Computed values

When migration of the Cu interstitial in IrSi (Pnma, no. 62) (axes b < a < c) is calculated with DFT (r2SCAN) (remark: not checked against measurements), the migration energy along [010] is 1.13 eV, the activation energy for migration within the (100) plane is 1.54 eV, the activation energy for migration in three dimensions is 1.62 eV and the highest saddle-point energy along the Cu diffusion path relative to bulk Cu is 2.73 eV.

When Ge diffusion via vacancies in MoP (P6̄m2, no. 187) (on P's site, paired with a vacancy of P) is calculated with PBEsol on r²SCAN geometries (remark: not checked against measurements; activation energies built on it missed their lab check), the activation energy for migration within the (001) plane is 1.89 eV, the upper bound on the barrier to 3D long-range migration, E_m is 4.37 eV and the peak energy of the highest impurity–vacancy exchange step, measured from the most strongly bound impurity–vacancy pair is 1.80 eV.